Computed values

Q: What does DFT-LDA give for a (001) slab of orthorhombic FeB (iron monoboride) (Cmcm, no. 63) (slab thickness = 4.4 Å) (remark: doubtful: it includes the strain energy of another functional's geometry)?
A: The specific surface energy is 3.74 J m⁻².

In the lab, bulk As2O3 (monoclinic, P21/c) shows a band gap of 4.0 eV.
Task: estimate the HSE06@PBE result for a freestanding sheet of claudetite (arsenious oxide) (layer count 1).
Answer: calculated band gap 5.48 eV

Task: estimate the r2SCAN+rVV10 result for a freestanding sheet of CdI2-type stannic selenide (3 layers thick).
Answer: ionisation energy 6.24 eV

Q: What does GGA-PBEsol give for monoclinic ordered LaTa₀.₅Nb₀.₅O₄ (P2, no. 3)?
A: The density is 6.957 g/cm³, the average nearest-neighbor distance is 2.000 angstrom, the lattice constant a is 5.289 angstrom, the unit cell dimension b is 5.663 angstrom, the unit cell dimension c is 5.455 angstrom and the conventional-cell β is 96.79 degrees.

Task: estimate the GGA-PBE result for a (010) slab of monoclinic ordered HfSi₀.₅Sn₀.₅ (P2₁/m, no. 11) (slab thickness = 5.9 Å) (remark: doubtful: it includes the strain energy of another functional's geometry).
Answer: specific surface energy 1.34 J m⁻²

Task: estimate the GGA-PBE result for V_O⁰ (next to 1 Hf and 2 Ti) in orthorhombic HfTi₂GeO₈ (C222, no. 21) (36-atom host supercell).
Answer: calculated maximum gap around the Fermi energy 2.378 eV and calculated HOMO-LUMO energy gap ΔE_HL 0.145 eV

Task: estimate the revPBE+D3 result for a (100) slab of tetragonal GaIn₂PAs₂ (I-4m2, no. 119) (slab thickness = 4.2 Å).
Answer: ionisation energy 5.06 eV

Experimentally, CsCl (Pm-3m) has an ionisation energy of 7.71 eV (photoelectric threshold).
Q: What does vdW-DF-C09 give for a (001) slab of rock salt caesium chloride (slab thickness = 3.4 Å)?
A: The ionisation energy is 5.29 eV.

Task: estimate the vdW-DF-C09 result for orthorhombic ordered Ba₀.₅Sr₀.₅Zr₀.₅Ti₀.₅O₃ (Pmm2, no. 25) (remark: doubtful: the cell and its end members may not have kept one structure).
Answer: energy relative to the composition-weighted average of Ba₂ZrTiO₆ and Sr₂ZrTiO₆ in their P4mm forms 3.263 meV atom⁻¹

Q: What does GGA-PBEsol give for V_O⁰ in tetragonal LaOI (lanthanum oxide iodide) (P4/nmm, no. 129) (24-atom host supercell)?
A: The average outward movement of the atoms coordinating the defect site is 0.069 angstrom and the displacement d_max of the most displaced host atom is 0.070 angstrom.

Q: What does r2SCAN+rVV10 give for monoclinic YSc₅N₆ (C2/m, no. 12)?
A: The ΔE_f is -2.20 eV atom⁻¹.

Task: estimate the GGA-PBE result for a (100) slab of monoclinic ScInO₃ (C2/m, no. 12) (slab thickness = 17.3 Å).
Answer: specific surface energy 1.00 J m⁻²

Q: What does PET-OMat-S (machine-learned potential) give for monoclinic ordered NbW₀.₅Mo₀.₅ (P2/m, no. 10)?
A: The B_0 is 222 GPa.

Q: What does r²SCAN give for a sheet of MoSTe (R3m) (3 layers) (remark: doubtful)?
A: The work function φ is 3.36 eV.

Task: estimate the r²SCAN result for a neutral Se-on-S antisite (site 2 of 2) in Sn6S3SeTe2 (P-1) (24-atom cell, from the pure elements) (remark: doubtful: it includes the strain energy of another functional's geometry).
Answer: formation energy E_f 0.16 eV

Q: What does GGA-PBEsol give for Zr_Y in trigonal LaYO₃ (lanthanum yttriate) (P3m1, no. 156) (25% Zr substitution)?
A: The total magnetization of the cell is 1 Bohr magnetons and the highest spin magnetic moment among all atomic sites is 0.094 Bohr magnetons.